AlB₅N₄Sb₂ (space group No. 156) | vdW-DF-cx | calculated band gap: 0.00 eV
Cd4S3Te (space group P3m1), -3.6% biaxial strain in the (0001) plane, other dimensions held | r²SCAN | calculated band gap: 0.19 eV
Ir-Cu-Al compound IrCu₂Al₃ (space group No. 42), pressurized to 3 GPa | revPBE | calculated band gap: 0.00 eV
W₃MoO₁₂ (tungsten molybdenum oxide) (space group No. 25), biaxial ε∥ = +1.5%, (001) plane | PBE | calculated band gap: 0.33 eV
Al₄PSb₂As (space group No. 25), pressurized to 4 GPa | B3LYP | calculated band gap: 1.92 eV
Sc2InN3 (space group P-3m1), +2% uniaxial strain along [0001], other dimensions held | LDA | calculated band gap: 0.85 eV
YTaBr₇F (space group No. 1) | r2SCANh | calculated band gap: 2.47 eV
In₄AsSb₃ (space group No. 115) | PBEsol+D3(BJ) | calculated band gap: 0.00 eV
AlB2-type ZrB₂ | rev-vdW-DF2 | calculated band gap: 0.00 eV
wurtzite GaAs (space group No. 186), biaxial ε∥ = -2%, (101̄0) plane | GW (G0W0 from PBE) | calculated band gap: 1.09 eV [measured: GaAs (phase not stated): band gap 1.42 eV (approximate, undoped)]
Ga₃Al₂N₃Bi₂ (space group No. 160) | WC | calculated band gap: 0.00 eV
Ti₃NbN₄ (titanium niobium nitride) (space group No. 139), biaxial ε∥ = -0.5%, (110) plane | PBE | calculated band gap: 0.00 eV